Simulation summary

With PBEsol ΔSCF on r2SCAN geometries, we obtain for a Hf atom (bonded to 7 O at 2.02 to 2.49 Å; 2.4 Å from the defect's centre; 3.0 Å into the amorphous HfO2 from the electrode's outer plane) at an O vacancy (2.0 Å into the amorphous HfO2 from the electrode's outer plane) in a stack of amorphous HfO2 between TaN(001) electrodes with 4.8 more O per nm² (remark: atoms' shifts narrowly missed their lab check; one small model of the interface; the stack has a lower, rebuilt form; includes a wider rearrangement of the stack; atoms move off their sites; a lower structure may be missing; a final state screened by an electron from the metal, up to 1 eV under the poorly screened one; the oxide's binding energies are probably too high) a Hf 4f binding energy relative to gas-phase HfF₄ (solid referenced to the Fermi level, gas to the vacuum level) of -8.20 eV. With r2SCAN+rVV10//rev-vdW-DF2, we obtain for the transfer of one fluorine atom from adsorbed Mo(NH₂)F₅ to the Mo/N-terminated β-Mo₂N(001) surface to leave adsorbed Mo(NH₂)F₄ (remark: this method puts whole depositions too far uphill; may include the slab's own magnetism) an energy change of the surface reaction, each species adsorbed on its own of -2.30 eV. With HSE06, we obtain for H interstitial near the amorphous SiO₂/amorphous InGaZnO₄ interface (depth of 0.3 Å in amorphous SiO₂ from interface 2, 1 O neighbor(s) in charge state +1, 1 In and 1 Zn neighbor(s) in charge state -1) (remark: one site in one model; one charge is only metastable; the H stays a proton, with its electrons on the stack's own atoms; a charge may be bound only by the small cell; its depth differs with its charge; this method missed its lab check; includes rebonding) an ε_vert(0→+1) − E_VBM(a-InGaZnO₄) of 2.45 eV, a Franck-Condon shift in the final state of the 0 → +1 charge transition of 0.99 eV and an offset ΔQ of the potential energy minima in the configuration coordinate diagram, +1/0 of 10.3 amu^½ Å. Calculations on phosphorus on a ruthenium site at a coherent twin boundary (CTB) on (111) in Ru (space group Fm3̄m) with RPBE on r2SCAN geometries (remark: not checked against measurements; the reference site may not be converged) yield a segregation energy at the site closest to the fault plane (negative = bound) of 0.079 eV and an E_seg at the most stable site near the fault, negative for binding of -0.006 eV. With HSE06-D3(BJ)//r2SCAN+rVV10, we obtain for MoF6 adsorbed on a full inhibitor layer of (dimethylamino)trimethylsilane (bound by SiMe3(NMe2) + H* → SiC3H9* + C2H7N; 2.7 per nm²), less one molecule per cell, on amorphous Al₂O₃ surface with an OH density of 7.2 nm⁻² (1.11 nm² surface unit cell) (remark: not checked against measurements; one patch of a glass that a learned potential made; the slab has a lower form) a non-dissociative adsorption energy (negative if bound) of -0.92 eV. Calculations on the band of the antisymmetric C-H stretch of CH3 bonded to N (6 modes per cell) at the reacting site after the step Si-H* + Hf(NEtMe)4 → Si-Hf(NEtMe)3* + HNEtMe on H/Si(111) at 1 ML coverage (one H atop each surface Si) (1.2 nm² supercell) with PBEsol (remark: the product may have lower forms) yield an intensity-weighted band centre (harmonic) of 2929 cm^-1. With RPBE, we obtain for Al on the Ni site at the (110) twin boundary in MnP-type NiSi (solute coverage of 1.47 nm⁻²) (remark: not checked against measurements) an E_seg at the most stable site vs. the same site type in bulk NiSi (negative if bound) of -0.58 eV. Calculations on MoO₂Cl₂ on the Si₀.₅Ge₀.₅(100) surface bearing OH on Si and H on Ge of every dimer in the alternate-side configuration (non-dissociative adsorption, θ = 0.82 nm⁻²) with r2SCAN+rVV10 (remark: one random arrangement of the alloy; at best metastable, as a reacted form is lower in r2SCAN+rVV10) yield a Q_Bader(adsorbate), net of -0.07 e and an E_vac(after adsorption) − E_vac(before adsorption) of 0.58 eV. Calculations on PF3 adsorbed on Al-terminated RuAl(100) with optB88-vdW//rev-vdW-DF2 (remark: the same calculation in rev-vdW-DF2 missed its lab check on binding energies; an adsorbate has partly split; some starts fell apart, so it may be short-lived) yield a harmonic-oscillator adsorption free energy at 10 Pa, 200 °C of -0.76 eV, a harmonic-oscillator adsorption free energy at 10 Pa, 300 °C of -0.52 eV and a harmonic-oscillator adsorption free energy at 10 Pa, 400 °C of -0.29 eV. Calculations on a C interstitial in beta-Ga₂O₃ (space group C2/m) (total magnetic moment 1 μB for q = -1 and 0 μB for q = -2) with r2SCAN + one-dimensional multiphonon theory with HSE06 coupling (remark: depends on where the coupling is taken; such values missed their lab check badly, and real capture can be far faster) yield an electron trapping cross-section at 300 K, direct multiphonon mechanism, trap charge -1 before capture of 1.1e-24 cm². With r²SCAN, we obtain for rock salt Al0.67Sc0.33N with compensating vacancies on 2.08% of the cation sites and compensating vacancies on 2.08% of the N sites (stress-free, one quasi-random Al31Sc16N47 cell) (remark: the same calculation in r2SCAN+rVV10 missed its lab check) a total energy relative to the wurtzite structure of 103.9 meV per formula unit. Calculations on the wet-etch step in which aqueous OH⁻ breaks the Ge-Si bond of Ge(OSiH₃)₂(SiH₃)-SiH₃ (cluster model for SiGe with native oxide on top) (3 additional explicit H₂O, etchant at 1 mol L⁻¹, alternative pathway (associative) rather than the lowest found) with PBE0-D3(BJ)/SMD//B3LYP-D4 (remark: this method missed its lab check; ωB97M-V's barriers for Ge and SiGe are far above those from measured etch rates) yield an effective activation Gibbs energy at 25 °C (maximum rise above the lowest preceding minimum, reactants included) of 70.8 kJ/mol. With RPBE + transition-state theory with r2SCAN vibrations, we obtain for palladium silicide (Pd₂Si) (space group P6̄2m) (no deviation from stoichiometry) (remark: the same calculation in r2SCAN missed its lab check on diffusion in compounds; the crystal distorts easily, so it may depend on the cell; a lower path may exist) an Ea of Pd net-transport diffusivity (not tracer) at 300 °C, ⊥ c of 0.86 eV. Calculations on an O atom (neighbours Ga at 1.87 Å (which has 4 O), In at 2.06 Å (4 O), Zn at 2.14 Å (4 O); 2.46 Å from the defect) at an O vacancy (charge +2; the missing O was bonded to 2 Ga and 1 Zn; nearest metals Zn at 1.7 Å, Ga at 2.6 Å, Ga at 2.8 Å, Ga at 3.6 Å and Ga at 3.7 Å) in amorphous InGaZnO4 of low density (5.24 g/cm³) with r2SCAN with half a core hole (remark: such values missed their lab check; a learned potential made the glass; includes a lasting rearrangement of the glass) yield an O K-edge onset energy relative to that of the same atom in the defect-free cell of -0.07 eV and an O K-edge NEXAFS centroid shift referenced to the same atom without the defect of -0.64 eV. Calculations on atomic Br adsorbed on amorphous HfO2 with 6.7 OH per nm² (coverage 0.84 per nm²) with r2SCAN+rVV10 (remark: the gap nearly closes, so it's sensitive to the cell and method; one small patch, and a learned potential made the glass) yield a d_min(Br_ads-Hf_surf) of 2.76 angstrom. Calculations on a N-on-Ga antisite in gallium nitride (GaN) (charge +1, C3v symmetry, local vibrational mode: the highest of 5, 2-fold degenerate) with PBEsol at r2SCAN's lattice (remark: may lie within the host's longitudinal optical band) yield a harmonic vibrational frequency of 790 cm^-1. With optB88-vdW//r2SCAN+rVV10, we obtain for the reaction Mo(NtBu)2(NMe2)2 → Mo(NtBu)2(NMe2)* + NMe2* (Mo(NtBu)2(NMe2)2 = bis(tert-butylimido)bis(dimethylamido)molybdenum) at a full inhibitor layer of aniline (bound by aniline → C6H6N* + ½ H2; 2.6 per nm²), less one molecule per cell, on clean Mo(110) surface (1.54 nm² surface unit cell) (remark: not checked against measurements; an unconfirmed saddle) an energy of the transition state with respect to the separated reactants of -0.65 eV, a transition-state energy relative to the adsorbed state of 0.57 eV and an inhibitor-induced shift in transition-state energy (inhibited minus uninhibited surface, each at its best site) of 3.38 eV. With HSE06, we obtain for oxygen-vacancy–nitrogen complex near the interface of an amorphous Al₂O₃ film on amorphous InGaZnO₄ (0.4 Å from interface 2 on the amorphous Al₂O₃ side) (remark: one site in one model; includes a wider rearrangement of the stack; this method missed its lab check) a thermodynamic transition level ε(+2/-1) relative to the valence band maximum of amorphous InGaZnO₄ of 1.98 eV. Calculations on gaseous CrO2(NH2) (name: amidodioxochromium) with ωB97M-V//ωB97X-D3(BJ) (remark: not checked against measurements) yield an AEA of 2.35 eV. With rev-vdW-DF2 with HSE06 band edges, we obtain for Ir replacing In in indium arsenide (InAs) (using elemental reference phases for the atomic chemical potentials) (remark: not checked against measurements) a midgap formation energy of 1.62 eV and a favored charge state for the Fermi level at the gap center of 1 e. With B2GP-PLYP-D3(BJ)//ωB97X-D3(BJ), we obtain for the gas-phase dissociative ionization e⁻ + Sn(tBu)(NMe2) → Sn(tBu) + NMe2⁺ + 2 e⁻ (remark: not checked against measurements; a ground state's spin is unsure; the ion is taken intact, though it has a lower isomer) a thermochemical onset at 0 K of 11.53 eV. With scalar-relativistic r2SCAN, we obtain for a pair of neutral He and Ti atoms in vacuum (lowest-energy state found, separate α and β spatial orbitals) a ⟨S²⟩(R = 0.6 Å) of 2.01, a ⟨S²⟩(R = 0.7 Å) of 2.01, a ⟨S²⟩(R = 0.8 Å) of 2.01, a ⟨S²⟩(R = 0.9 Å) of 2.01, a ⟨S²⟩(R = 1 Å) of 2.01 and a ⟨S²⟩(R = 1.1 Å) of 6.00. Calculations on tricarbonyl(trimethylenemethane)ruthenium adsorbed on a full inhibitor layer of bis(dimethylamino)dimethylsilane (bound by SiMe2(NMe2)2 + H* → SiC4H12N* + C2H7N; 2.0 per nm²), less one molecule per cell, on β-Si₃N₄(0001) with mixed OH/NH termination (6.0 and 6.0 groups per nm², respectively) (in-plane cell area 1.50 nm², pressure of the gas 10 Pa) with transition-state theory on optB88-vdW//r2SCAN+rVV10 (remark: not checked against measurements; the slab has a lower form; with estimated vibrations) yield a log₁₀ of the equilibrium fractional surface coverage of the undissociated molecule at 250 °C, reactions excluded of -5.6. With r2SCAN+rVV10, we obtain for the band of the antisymmetric deformation of SiH3 bonded to O (2 modes per cell) at the reacting site after the step O-H* + SiH3(NiPr2) → O-SiH3* + HNiPr2 on Q³ α-cristobalite SiO₂(101) surface (4.9 SiOH nm⁻²) (1.6 nm² supercell) (remark: not checked against measurements; the product may have lower forms) an IR intensity per cell with the field normal to the surface of 3.3 km/mol. Calculations on a Ga atom (bonded to 4 O; 3.21 Å from the defect) at an O vacancy (charge 0; the missing O was bonded to 2 In and 1 Zn; nearest metals In at 1.3 Å, In at 2.2 Å, Zn at 2.8 Å, Ga at 3.2 Å and In at 3.5 Å) in amorphous In-Ga-Zn oxide (In:Ga:Zn = 3:1:1) with r²SCAN (remark: such values missed their lab check; a learned potential made the glass; includes a lasting rearrangement of the glass) yield a ⁷¹Ga quadrupole coupling constant (C_Q) of -15.3 MHz and a quadrupolar asymmetry parameter ηQ of 0.70. With ωB97M-V//ωB97X-D3(BJ), we obtain for the gas-phase dissociation TeCl(OEt)⁻ → TeCl + OEt⁻ (remark: not checked against measurements) a ΔE of dissociation at 0 K of 2.54 eV. Calculations on Mn on Ti's site in TiAlN2 (space group I41/amd) (an ordered alloy) with RPBE on r2SCAN geometries (remark: not checked against measurements) yield a solution energy of Mn relative to bulk Mn and bulk Ti of 2.75 eV. With scalar-relativistic r2SCAN, we obtain for a pair of neutral Li and Ga atoms in vacuum (sign convention: + for a positive Ga end, state: lowest found) a dipole moment function μ(R) at R = 0.3 Å of -1.38 D, a dipole moment function μ(R) at R = 0.35 Å of -1.62 D, a dipole moment function μ(R) at R = 0.4 Å of -1.90 D, a dipole moment function μ(R) at R = 0.45 Å of -2.22 D, a dipole moment function μ(R) at R = 0.5 Å of -2.54 D and a dipole moment function μ(R) at R = 0.6 Å of -2.84 D. With rev-vdW-DF2, we obtain for the transition state for diffusion of P into the Ni-terminated δ-Ni2Si(100) surface (axes b < a < c, 1.9 P atoms/nm², between its most stable site on the surface and that up to 2.15 Å deep) (remark: the saddle leads to a state with a displaced host atom) a P height above the topmost atoms of the clean surface of 0.74 angstrom, a shortest d(P–Ni) of 2.10 angstrom, a shortest d(P–Si) of 2.37 angstrom and a P Bader charge of -0.31 e. With ωB97M-V//ωB97X-D3(BJ), we obtain for the gas-phase dissociation GeCl2(OiPr)⁻ → GeCl(OiPr)⁻ + Cl (remark: not checked against measurements) a ΔE of dissociation at 0 K of 4.60 eV. Calculations on an unsupported ultrathin film of rutile-phase TiO₂ (P42/mnm) consisting of 6 cation planes parallel to (101) (2 adsorbed HF per face in a 2×1 cell (50 Å²)) with r2SCAN+rVV10 (remark: not checked against measurements) yield a mean bond length in cation plane 1 from each surface, averaged over both sides of 1.882 angstrom, a mean bond length in cation plane 2 from each surface, averaged over both sides of 1.942 angstrom and a mean bond length in cation plane 3 from each surface, averaged over both sides of 1.952 angstrom. With harmonic transition-state theory on optB88-vdW//rev-vdW-DF2, we obtain for dissociation of adsorbed Ir(cyclo[C(CHCH₃)CHCHCHCH])(CO)₂ into Ir(CO)₂* and cyclo[C(CHCH₃)CHCHCHCH]* on Ir(111) (remark: the same calculation in rev-vdW-DF2 missed its lab check on barriers) a log10 of the forward rate constant in s⁻¹ at 200 °C of 6.5, a log10 of the forward rate constant in s⁻¹ at 300 °C of 7.7, a log10 of the forward rate constant in s⁻¹ at 400 °C of 8.5 and a lg(k_rev/s⁻¹) at 300 °C, site-normalised, unit coverages of 5.1.